Sc2S3 (Fddd), +1.6% [001] uniaxial strain, lateral dimensions fixed
functional: SevenNet-l3i5 (machine-learned potential)
E(ε) − E(0): 1.875 meV/atom
uniaxial stress σ (positive in tension): 1.722 GPa

ordered Al0.5Ga1.5Si2O7 (P1)
functional: r2SCAN
harmonic mean of the directional hole effective masses: 3.753 m_0

Mn3CoSn4 (P4/mmm)
functional: r2SCAN
calculated band-gap energy: 0.0 eV

CoPd2 (Immm)
functional: PBEsol
volume per atom: 13 Å³ per atom

Hf4InC2Sb (P-6m2)
functional: r2SCAN
volume per atom: 17 Å³ per atom

α-FeSi2
functional: r2SCAN
formation energy: -0.2 eV atom⁻¹
experiment: formation enthalpy -77.8 kJ/mol (tetragonal)

BaMn2NP (Cmcm), at 7.5 GPa
functional: PBEsol
remark: not the ground state
N(E) within ~0.2 eV of EF: 0.754 states/eV per atom
spin polarization near the Fermi level: -20.35 %
largest on-site spin moment: 0.999 Bohr magnetons

VAu (Pm-3m)
functional: PBEsol
remark: doubtful
N(E) within ~0.2 eV of EF: 0.967 states/eV per atom

KYbBr3 (Pm-3m), (111) biaxial strain, ε∥ = +1.5%, ε⊥ = 0
functional: HSE06
electron band mass: 0.37 m_0

ordered Al0.8Ga0.2As (I-4)
functional: MGGAC
harmonic mean of the directional hole effective masses: 0.308 m_0

ordered Cs0.5Rb0.5LiCdTe2 (C222)
functional: PBEsol
volume per atom: 32 Å³ per atom

C2H3AuClN (P21/m), at 1.5 GPa
functional: evGW0@r²SCAN
calculated band-gap energy: 5.4 eV